Simulation summary

Task: estimate the r²SCAN result for HfO<sub>2</sub> in the monoclinic P21/c phase, Y substituting on 12.5% of cation sites and F on 6.25% of anion sites (fully relaxed Hf<sub>28</sub>Y<sub>4</sub>O<sub>60</sub>F<sub>4</sub> supercell, one special quasi-random structure) (remark: not checked against measurements).
Answer: one third of the trace of the optical dielectric tensor 4.34

Task: estimate the LDA result for tetragonal (P42/nmc) Hf0.5Zr0.5O2 with Gd on 3.12% of the cation sites and Ta on 3.12% of the cation sites (stress-free, one quasi-random Hf15Zr15GdTaO64 cell) (remark: not checked against measurements; the cell is held, and may deform if free).
Answer: one third of the trace of the optical dielectric tensor 5.41

Q: What does r2SCAN+rVV10 give for P42/nmc-phase Hf<sub>0.5</sub>Zr<sub>0.5</sub>O<sub>2</sub> whose cation sites are 18.8% Bi and whose O sites are 4.69% vacant, the vacancies compensating the dopant (fully relaxed Hf<sub>13</sub>Zr<sub>13</sub>Bi<sub>6</sub>O<sub>61</sub> supercell, one special quasi-random structure) (remark: not checked against measurements; the tetragonal cell is distorted, and is tetragonal only on average)?
A: The one third of the trace of the optical dielectric tensor is 5.20.

Task: estimate the HSE06 result for monoclinic (P21/c) HfO2 with Mg on 9.38% of the cation sites and compensating vacancies on 4.69% of the O sites (stress-free, one quasi-random Hf29Mg3O61 cell) (remark: not checked against measurements).
Answer: one third of the trace of the optical dielectric tensor 4.09